Simulation summary

[r2SCAN+rVV10] hydrogenated amorphous silicon (a-Si:H) containing 10% hydrogen (H₁₂Si₁₀₈ supercell), one Kr atom, static, min.-energy site, 1 cell, d(center–nearest atom) = 2.32 Å in pristine glass, min. contact d(Kr···H) = 2.53 Å (remark: a learned potential made the glass): Kr Bader charge = -0.02 e, largest atomic displacement u_max (glass atoms only) = 0.23 Å, glass strain energy = 0.13 eV
[r2SCAN+rVV10] amorphous GeSe2, one Kr atom, at one cell's bottleneck, centred 2.55 Å from the nearest atom of the undisturbed glass, closest contact Kr to Se 3.06 Å, at the transition state (remark: a learned potential made the glass): Kr Bader charge = -0.02 e, largest atomic displacement u_max (glass atoms only) = 0.94 Å, glass strain energy = 0.67 eV